DFT results

AlAgCoSb (Pmn2_1, orthorhombic)
functional: PET-OMat-S (machine-learned potential)
lowest optical phonon frequency at Γ (imaginary shown as negative): 29.07 cm-1

Sr2AlNbO6 (P4/mmm)
functional: PET-OMat-S (machine-learned potential)
lowest optical phonon frequency at Γ (imaginary shown as negative): 94.97 cm-1

AlCoAg (I4mm, tetragonal)
functional: PBEsol
lowest optical phonon frequency at Γ (imaginary shown as negative): 139.0 cm-1

AlAgSeS (I2_12_12_1, orthorhombic)
functional: PBEsol
lowest optical phonon frequency at Γ (imaginary shown as negative): 11.30 cm-1

rutile stannic oxide, +0.75% [100] uniaxial strain
functional: PW91
lowest optical phonon frequency at Γ (imaginary shown as negative): 110.3 cm-1

SnTi2Ba3O9 (Amm2, orthorhombic)
functional: MACE-MPA-0 (machine-learned potential)
lowest optical phonon frequency at Γ (imaginary shown as negative): -249.7 cm-1

ordered In0.5Ga0.5P (R3m, rhombohedral), cell parameters taken from InGaAs2
functional: r2SCAN
lowest optical phonon frequency at Γ (imaginary shown as negative): 73.87 cm-1

InCu2ScO4 (C2/m, monoclinic)
functional: PBEsol
lowest optical phonon frequency at Γ (imaginary shown as negative): 60.51 cm-1